First-principles data

hybrid DFT (HSE06) predicts that a complex of a C atom occupying a N lattice site and a C atom occupying a N lattice site in boron nitride in F$\bar{4}$3m, #216 (most favourable atomic arrangement for each defect charge) (remark: a charge isn't stable at this strain; not checked against measurements) has a change in formation energy at -2% biaxial strain in the (001) plane in the most favourable orientation (charge +1, Fermi level at the valence band top) of 251 meV, a change in formation energy at +2% biaxial strain in the (001) plane in the most favourable orientation (charge +1, Fermi level at the valence band top) of -294 meV and a change in formation energy at -1% strain under uniaxial stress along [110] in the most favourable orientation (charge +1, Fermi level at the valence band top) of 5 meV.
hybrid DFT (HSE06) gives a complex of a B atom occupying a Ga lattice site and a Ga antisite on the As site in zinc blende gallium arsenide (most favourable atomic arrangement for each defect charge) (remark: the spin is unsure; it may have changed its form) a change in formation energy at -2% biaxial strain in the (001) plane in the most favourable orientation (charge 0) of -326 meV.